Compound, Symmetry, System, Method, Remark, Result, experiment
Pt, -, -, PBE, -, "near-Fermi-level density of states (DOS, window half-width ≈ 0.2 eV) 1.873 states/eV per atom; mean Fermi speed 4.122 10⁵ m/s; G_Hill 52.83 GPa; isotropic Young's modulus in the Voigt–Reuss–Hill (VRH) scheme 148.0 GPa; elastic stiffness c11 307.1 GPa; elastic stiffness c12 220.2 GPa", "shear modulus = 61 GPa (fcc, commercial purity), Young's modulus = 168 GPa (293 K), C11 = 347 GPa (cubic, single crystal, 298 K), C12 = 250.7 GPa (fcc, 298 K)"
wurtzite GaN, P63mc, "+3% biaxial strain in the (11-20) plane, other dimensions held", PBE, -, min. optical phonon freq. at Γ (imag. as negative) 135.6 cm-1, -
Ba2LaCu2TlO7, Pmm2, -, WC, doubtful, "near-Fermi-level density of states (DOS, window half-width ≈ 0.4 eV) 0.149 states/eV per atom", -
Mg2AsI, "R3m, #160", -, HSE06, -, calculated direct band gap 1.520 eV, -